DFT results

La3AgSiS7 [P63], (10-10) surface, ending in half a plane of Ag over S, from the bulk band edges by DFT-HSE06 -> EA 2.62 eV
ordered Hg0.4Cd0.6Se0.2S0.8 (0 0 1) surface [No. 119], outermost layer a half layer of Hg, subsurface S, from the bulk band edges by r2SCAN+rVV10 -> EA 5.18 eV
BaZnF4 (1 1 0) surface [No. 36], outermost layer F, subsurface Zn, from the bulk band edges by DFT-HSE06 -> EA 1.68 eV
HfS3 [Cmcm], (010) surface, ending in 2 S over Hf, from the bulk band edges by r2SCAN+rVV10 -> EA 4.82 eV
Cu2TiS3 (4 0 -1) surface [No. 12], outermost layer CuS, subsurface S, from the bulk band edges by DFT-r2SCAN -> EA 4.83 eV
VOF3 (0 0 1) surface [No. 14], outermost layer F, subsurface F, from the bulk band edges by r2SCAN+rVV10 -> EA 6.55 eV
SrBiO2Br (1 0 1) surface [No. 63], outermost layer SrBiO2Br, subsurface SrBiO2Br, from the bulk band edges by DFT-r2SCAN -> EA 1.51 eV
Rb2PdH4 (1 0 1) surface [No. 136], outermost layer Rb, subsurface 2 H, from the bulk band edges by DFT-HSE06 -> EA 0.68 eV
Na3MgHP2O8 [P-1], (101) surface, ending in half a plane of NaH over NaO, from the bulk band edges by DFT-r2SCAN -> EA 0.07 eV
Ag2CuF4 (1 1 1) surface [No. 65], outermost layer a half layer of Ag, subsurface F, from the bulk band edges by DFT-HSE06 -> EA 4.59 eV
Rb2In3 (1 0 1) surface [No. 139], outermost layer Rb, subsurface In, from the bulk band edges by DFT-r2SCAN -> EA 1.88 eV
Bi2GeO5 [Cmc21], (310) surface, ending in O over O, from the bulk band edges by DFT-r2SCAN -> EA 3.76 eV